reaction Ru(C6H6)(tmm)* → Ru(cyclo[CCHCHCHCHCH])(tmm)* + H* on Ru(0001) precovered with 7.5 CO per nm², 1.59 nm² cell, tmm: trimethylenemethane / RPBE//rev-vdW-DF2 (remark: the reactant is unbound in this method, so this means little) / energy barrier for the surface reaction from the adsorbed initial state: 0.69 eV
bond scission in SiI<sub>2</sub>OH* yielding SiIOH* + I* on hexagonal MoSi<sub>2</sub>(10-11) terminated by Si atoms / r2SCAN+rVV10//rev-vdW-DF2 (remark: the same calculation in rev-vdW-DF2 missed its lab check; the barrier may be too low, as DFT didn't follow the whole path) / energy barrier for the surface reaction from the adsorbed initial state: 0.15 eV
reaction TiCp2* → Ti(cyclo[CCHCHCHCH])(Cp)* + H* on Si-terminated C49-TiSi2(021) (axes a < c < b) / rev-vdW-DF2 (remark: this method missed its lab check; the surface itself rearranges) / energy barrier for the surface reaction from the adsorbed initial state: 0.25 eV
reaction NiCl* → Ni* + Cl* on Ni/Si-terminated NiSi(010) (axes b < a < c) / RPBE//rev-vdW-DF2 (remark: the saddle has no imaginary mode on a rigid slab; the saddle is mainly another motion than the bond's breaking) / energy barrier for the surface reaction from the adsorbed initial state: 0.14 eV
reaction Mo(CH3C(O)CC(CH3)O)(acac)* → Mo(acac)* + CH3C(O)CC(CH3)O* on Mo(110) precovered with 11.4 O per nm², 1.75 nm² cell, acac: acetylacetonate / RPBE//rev-vdW-DF2 (remark: the layer rearranges into a higher form than its reference, and a lower one may exist; an adsorbed state may be short-lived; the layer has a lower arrangement that the search missed; the barrier may be too low, as DFT didn't follow the whole path) / energy barrier for the surface reaction from the adsorbed initial state: 1.22 eV
the reaction Ru(C6H6)* → Ru(cyclo[CCHCHCHCHCH])* + H* on Ru/Si-terminated CsCl-type RuSi(110) precovered with 14.4 Si per nm², 0.97 nm² cell / rev-vdW-DF2 (remark: this method missed its lab check on clean surfaces' barriers; the surface itself rearranges; the barrier may be too low, as DFT didn't follow the whole path) / energy barrier for the surface reaction from the adsorbed initial state: 1.79 eV / reverse E<sub>a</sub> relative to isolated adsorbed products: 1.40 eV
elementary step CH<sub>3</sub>N(CH<sub>3</sub>)CH<sub>2</sub>CHNCH<sub>3</sub>* + * → CH<sub>3</sub>N(CH<sub>3</sub>)CH<sub>2</sub>CHNCH<sub>2</sub>* + H* on NiAl(100) with Al termination / optB88-vdW//rev-vdW-DF2 (remark: the same calculation in rev-vdW-DF2 missed its lab check) / energy barrier for the surface reaction from the adsorbed initial state: 0.68 eV / TS energy vs. gas-phase reactant: -2.88 eV
reaction TiCl4* → TiCl3* + Cl* on Al-terminated γ-TiAl(110) precovered with 8.8 Cl per nm², 1.37 nm² cell / r2SCAN+rVV10//rev-vdW-DF2 (remark: the same calculation in rev-vdW-DF2 missed its lab check on clean surfaces' barriers; the surface itself rearranges; the energy of spin polarization is rev-vdW-DF2's; the layer has a lower arrangement that the search missed; the layer rearranges into a higher form than its reference, and a lower one may exist; the search may have missed a lower arrangement of the layer; may include a further rebuilding of the surface; the layer is metastable; only an estimate, as no saddle converged; the slab's lower magnetic state isn't used) / energy barrier for the surface reaction from the adsorbed initial state: 2.59 eV
bond-breaking step that turns adsorbed CH<sub>3</sub> into adsorbed CH<sub>2</sub> plus hydrogen adatom on Co/Si-terminated CoSi<sub>2</sub>(110) / RPBE//rev-vdW-DF2 / energy barrier for the surface reaction from the adsorbed initial state: 0.73 eV
reaction SiI* → I* + Si* on Si/Ti-terminated Ti5Si3(0001) / rev-vdW-DF2 (remark: this method missed its lab check; the program warned about an electronic state; the saddle is mainly another motion than the bond's breaking) / energy barrier for the surface reaction from the adsorbed initial state: 0.54 eV
reaction HI* → H* + I* on Si-terminated ZrSi<sub>2</sub>(021) (axes c < a < b) / RPBE//rev-vdW-DF2 (remark: the saddle is mainly another motion than the bond's breaking) / energy barrier for the surface reaction from the adsorbed initial state: 0.21 eV / TS energy vs. gas-phase reactant: 0.23 eV
reaction Rh(C2H4)2(Cp)* → Rh(C2H4)2* + (Cp)* on Rh(111) precovered with 1.3 (Cp) per nm², 1.57 nm² cell / r2SCAN+rVV10//rev-vdW-DF2 (remark: the same calculation in rev-vdW-DF2 missed its lab check on clean surfaces' barriers; the path may rise further; only an estimate, as no saddle converged; the slab's lower magnetic state isn't used) / energy barrier for the surface reaction from the adsorbed initial state: 0.57 eV
reaction SiH<sub>2</sub>I<sub>2</sub>* → SiH<sub>2</sub>I* + I* on Si-terminated Mo<sub>3</sub>Si(110) precovered with 5.9 I per nm², 1.35 nm² cell / r2SCAN+rVV10//rev-vdW-DF2 (remark: the same calculation in rev-vdW-DF2 missed its lab check on clean surfaces' barriers; only an estimate, as no saddle converged) / energy barrier for the surface reaction from the adsorbed initial state: 1.94 eV / reverse E<sub>a</sub> relative to isolated adsorbed products: 0.57 eV
RhCl(CO)* → RhCl* + CO* on the (110) face of RhAl, Al/Rh-terminated, with 4.0 Cl nm⁻² preadsorbed, 1.01 nm² cell / optB88-vdW//rev-vdW-DF2 (remark: the same calculation in rev-vdW-DF2 missed its lab check on clean surfaces' barriers; the layer rearranges into a higher form than its reference, and a lower one may exist; the barrier may be too high, as the path starts above the reactants' lowest state) / energy barrier for the surface reaction from the adsorbed initial state: 1.07 eV
reaction Al(N(CH3)2)(Me-amd)* → Al(Me-amd)* + N(CH3)2* on Al/Cu-terminated η2-CuAl(001) (axes b < c < a), Me-amd: N,N'-dimethylacetamidinate / optB88-vdW//rev-vdW-DF2 (remark: the same calculation in rev-vdW-DF2 missed its lab check; the barrier may be too low, as DFT didn't follow the whole path) / energy barrier for the surface reaction from the adsorbed initial state: 1.63 eV
reaction CoCp(CO)* → Co(Cp)* + CO* on Co(0001) / optB88-vdW//rev-vdW-DF2 (remark: the same calculation in rev-vdW-DF2 missed its lab check) / energy barrier for the surface reaction from the adsorbed initial state: 0.29 eV